| formula | system | functional | remark | result |
|---|---|---|---|---|
| amorphous InGaZnO4 (cooled at 3 K/ps) | O atom (neighbours Ga at 1.82 Å (which has 4 O), Ga at 1.89 Å (4 O), In at 2.24 Å (6 O); 1.53 Å from the defect) at an O vacancy (charge +2; the missing O was bonded to 2 Ga and 1 Zn; nearest metals Ga at 1.9 Å, Ga at 2.0 Å, Zn at 2.7 Å, Zn at 2.8 Å and Zn at 3.2 Å), 1 eV broadening, energy scale calibrated to ZnO's measured peak | r2SCAN with a full core hole | not checked against measurements; a learned potential made the glass | peak cross-section of the O K-edge absorption (1st of 2 peaks) 1.22 Mb; peak cross-section of the O K-edge absorption (2nd of 2 peaks) 0.67 Mb |
| a-InGaZnO (In:Ga:Zn = 4:1:1) | O atom (neighbours In at 2.06 Å (which has 6 O), In at 2.07 Å (5 O), In at 2.18 Å (6 O)), no defects, quench #1, broadening = 1 eV, energy calibrated to expt. ZnO peak | LAK with a full core hole on r2SCAN geometries | not checked against measurements; a learned potential made the glass | peak cross-section of the O K-edge absorption (1st of 3 peaks) 0.99 Mb; peak cross-section of the O K-edge absorption (2nd of 3 peaks) 0.67 Mb; peak cross-section of the O K-edge absorption (3rd of 3 peaks) 0.50 Mb |
| amorphous In-Ga oxide (In:Ga = 1:1) | O atom (of a hydroxyl; neighbours In at 2.26 Å (which has 6 O), In at 2.28 Å (5 O), In at 2.33 Å (6 O); H at 0.980 Å; 0.98 Å from the defect) at interstitial H (charge +1; as a hydroxyl; nearest metals In at 2.7 Å, In at 2.7 Å, Ga at 2.8 Å, In at 2.8 Å and In at 2.9 Å), 1 eV broadening, energy scale calibrated to ZnO's measured peak | LAK with a full core hole on r2SCAN geometries | not checked against measurements; a learned potential made the glass; includes a lasting rearrangement of the glass | peak cross-section of the O K-edge absorption (1st of 2 peaks) 1.11 Mb; peak cross-section of the O K-edge absorption (2nd of 2 peaks) 1.18 Mb |
| a-InGaZnO (In:Ga:Zn = 1:3:2) | O atom (neighbours Ga at 1.91 Å (which has 4 O), Ga at 1.95 Å (4 O), Zn at 2.01 Å (4 O), In at 2.29 Å (5 O); 2.62 Å from the defect) at an O vacancy (charge 0; the missing O was bonded to 2 In, 1 Ga and 1 Zn; nearest metals In at 1.4 Å, Ga at 1.6 Å, In at 2.5 Å, Zn at 2.6 Å and Ga at 3.7 Å), 1 eV smearing, energy calibration from the experimental ZnO peak position | r2SCAN with half a core hole | not checked against measurements; a learned potential made the glass | peak cross-section of the O K-edge absorption (1st of 2 peaks) 0.88 Mb; peak cross-section of the O K-edge absorption (2nd of 2 peaks) 1.53 Mb |
| a-InGaZnO (In:Ga:Zn = 2:2:1) | O atom (neighbours Ga at 1.87 Å (which has 4 O), Ga at 1.88 Å (4 O), Zn at 2.10 Å (5 O)), no defects, quench #2, broadening = 1 eV, energy calibrated to expt. ZnO peak | r2SCAN with half a core hole | not checked against measurements; a learned potential made the glass | peak cross-section of the O K-edge absorption (1st of 3 peaks) 1.17 Mb; peak cross-section of the O K-edge absorption (2nd of 3 peaks) 1.11 Mb; peak cross-section of the O K-edge absorption (3rd of 3 peaks) 0.84 Mb |
| a-InGaZnO (In:Ga:Zn = 10:1:1) | O atom (neighbours In at 2.10 Å (which has 6 O), In at 2.19 Å (6 O), In at 2.26 Å (6 O), In at 2.37 Å (6 O)), no defects, quench #1, broadening = 1 eV, energy calibrated to expt. ZnO peak | r2SCAN with half a core hole | not checked against measurements; a learned potential made the glass | peak cross-section of the O K-edge absorption (1st of 2 peaks) 1.10 Mb; peak cross-section of the O K-edge absorption (2nd of 2 peaks) 1.13 Mb |
| a-InGaZnO (In:Ga:Zn = 2:1:2) | O atom (neighbours Zn at 1.93 Å (which has 4 O), In at 2.07 Å (4 O), Zn at 2.14 Å (5 O), In at 2.55 Å (5 O)), 1 eV broadening applied, energies calibrated with the experimental ZnO peak, for defect-free quenched realization 1 after reorganising to a lower-energy structure | LAK with a full core hole on r2SCAN geometries | not checked against measurements; a learned potential made the glass | peak cross-section of the O K-edge absorption (1st of 3 peaks) 0.98 Mb; peak cross-section of the O K-edge absorption (2nd of 3 peaks) 0.81 Mb; peak cross-section of the O K-edge absorption (3rd of 3 peaks) 0.34 Mb |
| a-InGaZnO (In:Ga:Zn = 1:2:1) | O atom (neighbours Ga at 1.88 Å (which has 4 O), Zn at 2.03 Å (4 O), Zn at 2.05 Å (4 O); 3.58 Å from the defect) at an O vacancy (charge +2; the missing O was bonded to 1 In and 2 Ga; nearest metals In at 1.8 Å, Ga at 2.1 Å, Ga at 2.9 Å, Zn at 3.2 Å and Ga at 3.3 Å), 1 eV smearing, energy calibration from the experimental ZnO peak position | LAK with a full core hole on r2SCAN geometries | not checked against measurements; a learned potential made the glass | peak cross-section of the O K-edge absorption (1st of 3 peaks) 1.67 Mb; peak cross-section of the O K-edge absorption (2nd of 3 peaks) 0.66 Mb; peak cross-section of the O K-edge absorption (3rd of 3 peaks) 0.46 Mb |
| a-InGaZnO (In:Ga:Zn = 4:2:3) | O atom (neighbours In at 2.12 Å (which has 6 O), In at 2.14 Å (5 O), In at 2.20 Å (6 O), Zn at 2.26 Å (5 O)), no defects, quench #4, broadening = 1 eV, energy calibrated to expt. ZnO peak | r2SCAN with a full core hole | not checked against measurements; a learned potential made the glass | peak cross-section of the O K-edge absorption (1st of 2 peaks) 1.01 Mb; peak cross-section of the O K-edge absorption (2nd of 2 peaks) 0.79 Mb |
| amorphous In-Zn-O with In:Zn = 1:1 | O atom (neighbours Zn at 2.00 Å (which has 4 O), Zn at 2.02 Å (4 O), Zn at 2.09 Å (4 O), In at 2.20 Å (6 O); 3.44 Å from the defect) at an O vacancy (charge 0; the missing O was bonded to 1 In and 3 Zn; nearest metals In at 1.7 Å, Zn at 1.7 Å, Zn at 1.7 Å, Zn at 2.6 Å and Zn at 3.3 Å), 1 eV smearing, energy calibration from the experimental ZnO peak position | r2SCAN with a full core hole | not checked against measurements; a learned potential made the glass | peak cross-section of the O K-edge absorption (1st of 3 peaks) 0.99 Mb; peak cross-section of the O K-edge absorption (2nd of 3 peaks) 0.81 Mb; peak cross-section of the O K-edge absorption (3rd of 3 peaks) 0.75 Mb |
| a-InGaZnO (In:Ga:Zn = 5:1:3) | O atom (neighbours In at 2.09 Å (which has 5 O), In at 2.11 Å (5 O), In at 2.15 Å (5 O); 1.93 Å from the defect) at an O vacancy (charge +2; the missing O was bonded to 4 In; nearest metals In at 2.1 Å, In at 2.4 Å, In at 2.5 Å, In at 2.6 Å and Zn at 3.7 Å), 1 eV smearing, energy calibration from the experimental ZnO peak position | LAK with a full core hole on r2SCAN geometries | not checked against measurements; a learned potential made the glass | peak cross-section of the O K-edge absorption (1st of 3 peaks) 0.91 Mb; peak cross-section of the O K-edge absorption (2nd of 3 peaks) 0.67 Mb; peak cross-section of the O K-edge absorption (3rd of 3 peaks) 0.50 Mb |
| amorphous-phase Ga2O3 | O atom (neighbours Ga at 1.82 Å (which has 4 O), Ga at 1.90 Å (5 O), Ga at 1.97 Å (5 O)), no defects, quench #3, broadening = 1 eV, energy calibrated to expt. ZnO peak | LAK with a full core hole on r2SCAN geometries | not checked against measurements; a learned potential made the glass | peak cross-section of the O K-edge absorption (1st of 3 peaks) 1.07 Mb; peak cross-section of the O K-edge absorption (2nd of 3 peaks) 0.87 Mb; peak cross-section of the O K-edge absorption (3rd of 3 peaks) 0.78 Mb |
| a-InGaZnO (In:Ga:Zn = 3:1:2) | O atom (neighbours Zn at 1.99 Å (which has 4 O), In at 2.14 Å (5 O), In at 2.30 Å (5 O), In at 2.39 Å (4 O); 2.97 Å from the defect) at an O vacancy (charge 0; the missing O was bonded to 3 In and 1 Zn; nearest metals Zn at 1.5 Å, In at 2.0 Å, In at 2.4 Å, In at 2.7 Å and In at 3.4 Å), 1 eV smearing, energy calibration from the experimental ZnO peak position | LAK with a full core hole on r2SCAN geometries | not checked against measurements; a learned potential made the glass; includes a lasting rearrangement of the glass | peak cross-section of the O K-edge absorption (the only peak) 0.85 Mb |
| amorphous-phase In2O3 | mean spectrum of 32 random O atoms, 1 eV-broadened spectrum of the pristine material, energy-calibrated to the exp. ZnO peak | r2SCAN with half a core hole | not checked against measurements; a learned potential made the glass | peak cross-section of the O K-edge absorption (1st of 2 peaks) 1.06 Mb; peak cross-section of the O K-edge absorption (2nd of 2 peaks) 0.88 Mb |
| amorphous In-Ga-Zn oxide (In:Ga:Zn = 3:1:1) | O atom (of a hydroxyl; neighbours In at 2.24 Å (which has 5 O), In at 2.33 Å (6 O), In at 2.37 Å (6 O), Zn at 2.49 Å (5 O); H at 0.972 Å; 0.97 Å from the defect) at interstitial H (charge +1; as a hydroxyl; nearest metals Zn at 2.5 Å, In at 2.7 Å, Zn at 2.7 Å, In at 2.8 Å and Zn at 2.8 Å), 1 eV broadening, energy scale calibrated to ZnO's measured peak | r2SCAN with a full core hole | not checked against measurements; a learned potential made the glass | peak cross-section of the O K-edge absorption (1st of 2 peaks) 1.34 Mb; peak cross-section of the O K-edge absorption (2nd of 2 peaks) 0.95 Mb |
| a-InGaZnO (In:Ga:Zn = 1:1:2) | O atom (neighbours Ga at 1.83 Å (which has 4 O), Zn at 1.91 Å (4 O), Zn at 1.94 Å (4 O), Zn at 2.50 Å (5 O)), 1 eV broadening applied, energies calibrated with the experimental ZnO peak, for defect-free quenched realization 1 after reorganising to a lower-energy structure | r2SCAN with a full core hole | not checked against measurements; a learned potential made the glass | peak cross-section of the O K-edge absorption (1st of 4 peaks) 1.07 Mb; peak cross-section of the O K-edge absorption (2nd of 4 peaks) 1.05 Mb; peak cross-section of the O K-edge absorption (3rd of 4 peaks) 0.39 Mb; peak cross-section of the O K-edge absorption (4th of 4 peaks) 0.38 Mb |
| amorphous In-Zn-O with In:Zn = 1:3 | O atom (neighbours Zn at 1.91 Å (which has 3 O), Zn at 2.01 Å (4 O), Zn at 2.08 Å (4 O), Zn at 2.11 Å (4 O), Zn at 2.47 Å (5 O)), no defects, quench #3, broadening = 1 eV, energy calibrated to expt. ZnO peak | r2SCAN with a full core hole | not checked against measurements; a learned potential made the glass | peak cross-section of the O K-edge absorption (1st of 3 peaks) 1.16 Mb; peak cross-section of the O K-edge absorption (2nd of 3 peaks) 0.50 Mb; peak cross-section of the O K-edge absorption (3rd of 3 peaks) 0.42 Mb |
| a-InGaZnO (In:Ga:Zn = 1:1:4) | O atom (neighbours Ga at 1.87 Å (which has 4 O), Ga at 2.01 Å (5 O), Zn at 2.06 Å (4 O), Zn at 2.08 Å (4 O)), no defects, quench #2, broadening = 1 eV, energy calibrated to expt. ZnO peak | LAK with a full core hole on r2SCAN geometries | not checked against measurements; a learned potential made the glass | peak cross-section of the O K-edge absorption (1st of 2 peaks) 1.22 Mb; peak cross-section of the O K-edge absorption (2nd of 2 peaks) 1.19 Mb |
| amorphous In-Ga-Zn oxide (In:Ga:Zn = 5:1:6) | O atom (of a hydroxyl; neighbours In at 2.10 Å (which has 4 O), In at 2.26 Å (6 O); H at 0.979 Å; 0.98 Å from the defect) at interstitial H (charge +1; as a hydroxyl; nearest metals Zn at 2.5 Å, Zn at 2.6 Å, In at 2.6 Å, In at 2.6 Å and In at 2.8 Å), 1 eV broadening, energy scale calibrated to ZnO's measured peak | r2SCAN with half a core hole | not checked against measurements; a learned potential made the glass | peak cross-section of the O K-edge absorption (1st of 3 peaks) 0.54 Mb; peak cross-section of the O K-edge absorption (2nd of 3 peaks) 1.48 Mb; peak cross-section of the O K-edge absorption (3rd of 3 peaks) 0.59 Mb |
| a-InGaZnO (In:Ga:Zn = 1:3:6) | O atom (of a hydroxyl; neighbours Zn at 2.00 Å (which has 4 O), Zn at 2.12 Å (5 O), Zn at 2.19 Å (5 O); H at 0.990 Å; 0.99 Å from the defect) at interstitial H (charge +1; as a hydroxyl; nearest metals Zn at 2.4 Å, Zn at 2.5 Å, Zn at 2.6 Å, Zn at 2.8 Å and Zn at 2.9 Å), 1 eV smearing, energy calibration from the experimental ZnO peak position | r2SCAN with half a core hole | not checked against measurements; a learned potential made the glass; includes a lasting rearrangement of the glass | peak cross-section of the O K-edge absorption (1st of 2 peaks) 0.95 Mb; peak cross-section of the O K-edge absorption (2nd of 2 peaks) 1.47 Mb |
| amorphous In-Ga oxide (In:Ga = 3:1) | O atom (neighbours Ga at 1.86 Å (which has 4 O), Ga at 1.90 Å (4 O), In at 2.14 Å (6 O)), defect-free, quenched sample 1, 1 eV broadening, energy scale calibrated to ZnO's measured peak | r2SCAN with half a core hole | not checked against measurements; a learned potential made the glass | peak cross-section of the O K-edge absorption (1st of 2 peaks) 1.24 Mb; peak cross-section of the O K-edge absorption (2nd of 2 peaks) 0.99 Mb |